First-principles data

Cu8SnS6 (#31)
functional: HSE
calculated least direct gap: 1.33 eV
calculated band gap with spin-orbit coupling: 1.33 eV
density: 5.12 g/cm³
energy above competing phases: 61 meV/atom

Ga4AsP3 (#215)
functional: evGW0 from r2SCAN
least direct gap by evGW0: 2.15 eV

Pt6Si5 (#11)
functional: r²SCAN
calculated band gap: 0.0 eV

sphalerite-type CdTe, put: acceptor, on: cation, density: 19, kelvin: 700, level: hse06-edges
functional: py-sc-fermi, on r2SCAN's energies with HSE06's band edges
log10 of the free holes per cm³ at 700 K: 16.9
Fermi level at 700 K, above the valence-band top: 0.47 eV

BiRuO5 (#1)
functional: r2SCAN+rVV10
formation energy: -0.9 eV per atom

Zr2SnC MAX phase (0001) surface (#194)
functional: RPA, on RPBE's structures
adsorption energy of CO in the RPA: -2.42 eV

AlTi3N2 MAX phase (0001) surface
functional: r²SCAN
surface energy: 2.4 J/m²

Sc7Co2Te2 (#44)
functional: r²SCAN
formation energy: -0.6 eV per atom

Ca3AlN3 (#14)
functional: HSE
calculated least direct gap: 3.85 eV

MgIn2O4 (P4122)
functional: HSE
calculated band gap: 3.0 eV

Sn2SbTe4 (#12)
functional: r2SCAN+rVV10
bulk modulus: 36 GPa

Ga7Sb(BF4)8 (#121)
functional: r²SCAN
magnetic moment: 0.0 μB per atom

InGaBi2 (#122)
functional: r2SCAN+rVV10
bulk modulus: 41 GPa

Be15InSn16P32 (#81)
functional: r²SCAN
magnetic moment: 0.0 μB per atom

PdAl (#148)
functional: r2SCAN+rVV10
volume: 14 Å³ per atom

wurtzite GaN (#186), Be substitutional on Ga (BeGa)
functional: a hydrogen-like model (on r2SCAN's band mass)
remark: a hydrogen-like estimate
defect's acceptor level, above the valence-band top: 0.14 eV
defect's deepest level, from the nearer band edge: 0.14 eV

LiLa2Se3 (#164)
functional: r2SCAN+rVV10
formation energy: -2.1 eV per atom

LaCu2Sn2 (103) surface (#129)
functional: r²SCAN
work function: 4.1 eV

La6Ir2Ag (#162)
functional: r²SCAN
magnetic moment: 0.0 μB per atom

LaGaSi (#109)
functional: r2SCAN+rVV10
shear modulus: 56 GPa
Young's modulus: 137 GPa

Tl2PbCr2O8 (R-3m), (0001) surface
functional: HSE06, as a correction to r2SCAN+rVV10
remark: the crystal distorts in a learned potential
ionisation energy by HSE06: 6.28 eV
electron affinity by HSE06: 3.34 eV

Zn(NO3)2·2H2O (#14)
functional: DD-r2SCANH with spin-orbit coupling
calculated band gap: 8.2 eV

FeGa (#123)
functional: r2SCAN+rVV10
density: 8.19 g/cm³
energy above competing phases: 13 meV/atom
cohesive energy: 4.09 eV/atom
states at Fermi level: 0.20 per eV per atom

AgAuS (P21/m)
functional: r²SCAN
volume: 23 Å³ per atom